MgRu2Ge2 (I4/mmm, no. 139), (100) surface, 8.4-Å-thick slab / r2SCAN meta-GGA / E_vac − E_F 4.5 eV